* gas-phase reaction Zr(iPr)Cl3 → ZrCl3 + iPr: a collision-limit estimate on PBE0-D3(BJ) (remark: not checked against measurements) upper bound on log10(k∞/s⁻¹) at 200 °C -8.8, upper bound on log10(k∞/s⁻¹) at 300 °C -4.0, upper bound on log10(k∞/s⁻¹) at 400 °C -0.6
* gaseous InOF, name: fluorooxoindium: ωB97M-V//ωB97X-D3(BJ) O 2p weight in the hole orbital created by vertical ionization 90 %, In 5p weight in the hole orbital created by vertical ionization 7 %, root-mean-square radius of the orbital emptied on vertical ionisation 1.1 Å
* the reaction SiClI* → SiI* + Cl* on Ni-terminated δ-Ni2Si(100) (axes b < a < c): rev-vdW-DF2 (remark: this method missed its lab check; an adsorbate has partly split) barrier height from the adsorbed reactant to the transition state 0.71 eV
* the reactant complex of the gas-phase addition WOF4 + BH3 → WH(BH2O)F4, singlet: r2SCAN-D4//ωB97X-D3(BJ) (ωB97X-V for some structures) (remark: not checked against measurements) H − H(separated reactants) at 298 K -48.2 kJ/mol
* monoclinic ZrO2 (P21/c) alloyed with Y and Nb at 3.12% and 3.12% of the metal sites, respectively, zero pressure, one Zr30YNbO64 SQS: r2SCAN (remark: not checked against measurements) ε∞ (mean) 4.88
* a shorted capacitor of polar (Pca21) Hf0.5Zr0.5O2 (001) between Mo(110) electrodes, 8 cation planes thick, ordered alloy, bcc Mo strained to fit the film, abrupt single-domain model, polarization counted from cubic fluorite, polarized from bottom to top, with one O vacancy between cation planes 4 and 5 from the bottom, on a site that is fourfold in the bulk, one per 79 Å², neutral cell: r2SCAN+rVV10 (remark: not checked against measurements) relaxed vacancy–Zr nearest-neighbor distance 2.11 Å, relaxed vacancy–O nearest-neighbor distance 2.45 Å, relaxed vacancy–Hf nearest-neighbor distance 2.21 Å
* (0001)-oriented β-Si3N4 with 6.0 NH2 and 6.0 NH surface species per nm², band of the antisymmetric Si-N stretch of NH bonded to two Si (one mode per cell) at the reacting site after the step N-H* + SiMe2(NMe2)2 → N-SiMe(NMe2)2* + CH4, supercell cross-section 1.5 nm²: rev-vdW-DF2 (remark: not checked against measurements; the product may have lower forms) IR intensity per cell with the field normal to the surface 130 km/mol
* amorphous InGaZnO4 with 6.9 OH per 100 Å² of surface, reaction [C6H5N]H* + Hf(NMe2)4 → [C6H5N]Hf(NMe2)3* + HNMe2 (Hf(NMe2)4 = tetrakis(dimethylamido)hafnium) at a full inhibitor layer of aniline (bound by aniline + OH* → C6H6N* + H2O; 4.3 per nm²), simulation cell cross-section 1.16 nm²: optB88-vdW//r2SCAN+rVV10 (remark: not checked against measurements; one patch of a glass that a learned potential made; the slab has a lower form) reaction energy including product desorption, relative to the separated reactants 1.90 eV